Calculated properties

At the optB86b-vdW level, a monolayer of BN atop a polar Al2Se3 monolayer isostructural with α-In2Se3 (√7×√7 on √3×√3 cells, rotated by 11°, the polar layer strained to fit, as the polar layer's dipole switches from away from BN to toward it) (remark: not checked against measurements) shows an area-normalized energy change of 0.28 meV Å⁻², a change in the electric potential rise from the lower to the upper vacuum region of 3.377 V, a VBO change (BN edge minus polar-layer edge) of -1.683 eV and a change in the average electrostatic potential at the BN atoms relative to that at the polar-layer atoms of 1.673 V.

According to optB86b-vdW, monolayer MoS2 supported by a polar CuInP2S6 monolayer (2×2-on-1×1 interface, polar layer strained to the common lattice, its dipole toward MoS2 relative to its dipole pointing away) (remark: not checked against measurements) has an area-normalized energy change of -1.57 meV Å⁻², a change in the electric potential rise from the lower to the upper vacuum region of 0.827 V, a VBO change (MoS2 edge minus polar-layer edge) of -0.371 eV, a shift of the MoS2 conduction band minimum relative to that of the polar layer of -0.451 eV and a change in the average electrostatic potential at the MoS2 atoms relative to that at the polar-layer atoms of 0.399 V.

According to rev-vdW-DF2, monolayer MoS2 on a polar monolayer of CuBiP2S6 (2×2 on 1×1 cells, the polar layer strained to fit, as the polar layer's dipole switches from away from MoS2 to toward it) (remark: not checked against measurements) has an area-normalized energy change of -1.10 meV Å⁻², a change in the electric potential rise from the lower to the upper vacuum region of 0.535 V, a shift of the MoS2 conduction band minimum relative to that of the polar layer of -0.364 eV and a change in the average electrostatic potential at the MoS2 atoms relative to that at the polar-layer atoms of 0.271 V.

According to rev-vdW-DF2, monolayer GaSe on a polar monolayer of α-In2Se3-type Ga2Se3 (1×1 on 1×1 cells, the polar layer strained to fit, as the polar layer's dipole switches from away from GaSe to toward it) (remark: not checked against measurements) has an area-normalized energy change of 1.07 meV Å⁻², a change in the electric potential rise from the lower to the upper vacuum region of 2.106 V and a change in the average electrostatic potential at the GaSe atoms relative to that at the polar-layer atoms of 1.002 V.

According to HSE06-D3(BJ) on r2SCAN+rVV10 geometries, monolayer H-MoTe2 on a polar monolayer of α-In2Se3-type Ga2S3 (1×1 on 1×1 cells, the polar layer strained to fit, as the polar layer's dipole switches from away from H-MoTe2 to toward it) (remark: not checked against measurements) has an area-normalized energy change of 1.95 meV Å⁻² and a change in the electric potential rise from the lower to the upper vacuum region of 3.305 V.

According to optB86b-vdW, monolayer H-WTe2 on a polar monolayer of α-In2Se3 (2×2 on √3×√3 cells, rotated by 30°, the polar layer strained to fit, as the polar layer's dipole switches from away from H-WTe2 to toward it) (remark: not checked against measurements; rough, as the gap is nearly or fully closed) has an area-normalized energy change of 1.94 meV Å⁻², a change in the electric potential rise from the lower to the upper vacuum region of 1.863 V, a change in the valence band offset (H-WTe2's edge minus the polar layer's) of -0.787 eV, a change in the conduction band offset (H-WTe2's edge minus the polar layer's) of -0.751 eV and a change in the mean electrostatic potential at H-WTe2's atoms relative to the polar layer's of 0.759 V.

According to HSE06-D3(BJ) on r2SCAN+rVV10 geometries, a monolayer of ZrSe2 atop a polar In2S3 monolayer isostructural with α-In2Se3 (1×1-on-1×1 interface, polar layer strained to the common lattice, its dipole toward ZrSe2 relative to its dipole pointing away) (remark: not checked against measurements) has an area-normalized energy change of 0.90 meV Å⁻².

At the r2SCAN+rVV10 level, monolayer SnS2 on a polar monolayer of CuInP2Se6 (√3×√3 on 1×1 cells, rotated by 30°, the polar layer strained to fit, as the polar layer's dipole switches from away from SnS2 to toward it) (remark: not checked against measurements) shows an area-normalized energy change of -0.88 meV Å⁻², a change in the electric potential rise from the lower to the upper vacuum region of 0.681 V and a change in the average electrostatic potential at the SnS2 atoms relative to that at the polar-layer atoms of 0.310 V.

According to rev-vdW-DF2, monolayer Bi2Se3 on a polar monolayer of α-In2Se3 (1×1 on 1×1 cells, the polar layer strained to fit, as the polar layer's dipole switches from away from Bi2Se3 to toward it) (remark: not checked against measurements) has an area-normalized energy change of 1.67 meV Å⁻² and a change in the average electrostatic potential at the Bi2Se3 atoms relative to that at the polar-layer atoms of 0.979 V.